1. am-InGaZnO4, Zn atom (bonded to 5 O; 3.51 Å from the defect) at interstitial H (charge -1; as H on metal; nearest metals Ga at 1.6 Å, Zn at 1.8 Å, Zn at 2.9 Å, Ga at 3.1 Å and Zn at 3.5 Å): r²SCAN (remark: such values missed their lab check; a learned potential made the glass; usually not the lowest form at this charge; includes a lasting rearrangement of the glass) ⁶⁷Zn quadrupole coupling constant (C_Q) -9.3 MHz, η_Q 0.79